r²SCAN gives La3Pd3In2Sn in Amm2 an average atomic basin volume of lanthanum from Bader analysis of 22.8 Å³, an average atomic basin volume of palladium from Bader analysis of 24.7 Å³, an average atomic basin volume of indium from Bader analysis of 24.2 Å³ and an average atomic basin volume of tin from Bader analysis of 26.1 Å³. r²SCAN+rVV10 predicts that NaLaS2 in R-3m has a calculated band gap of 2.84 eV. r²SCAN gives SrRu2Al9 in P6/mmm an absorption cross section per particle volume (C_abs/V) for a small sphere immersed in water, 400 to 700 nm of 10 μm²/μm³ and an absorption cross section per particle volume (C_abs/V) for a small sphere immersed in water, 700 to 1350 nm of 7.0 μm²/μm³. r²SCAN+rVV10 gives BaAuN in C2/m an E_form of -0.69 eV atom⁻¹. r²SCAN predicts that ordered LaNiSb0.5As0.5 in P-6m2 has an E_form of -1.05 eV atom⁻¹. r²SCAN gives W2Mo in P-3m1 a g(E_F) of 0.44 per eV per atom. r²SCAN predicts that NiRhIr4 in P4/mmm has a shear elastic modulus of 195 GPa, a modulus of elasticity of 489 GPa, a Poisson ratio of 0.25, a calculated density of 19 g/cm3, a hydrostatic bulk modulus of 331 GPa and an elastic anisotropy index Aᵁ of 0.25. r²SCAN+rVV10 predicts that 2H-VTe2 has an optical reflectivity R at 450 nm of 43 %, an optical reflectivity R at 550 nm of 40 %, an optical reflectivity R at 633 nm of 41 % and an optical reflectivity R at 650 nm of 41 %. r²SCAN gives La3Mn2Si2N3 in I4/mmm a mean atomic volume of 16.7 Å³/atom. r²SCAN gives Zr3BS2 in C2/m an E_form of -1.51 eV atom⁻¹. r²SCAN+rVV10 gives C30H28S2 in P-1 an energy above the convex hull of 182 meV/atom, a cohesive energy per atom of 5.02 eV atom⁻¹ and a calculated density of 1.31 g/cm3. r²SCAN+rVV10 gives CsLaSnI6 in P312 an E_form of -1.32 eV atom⁻¹.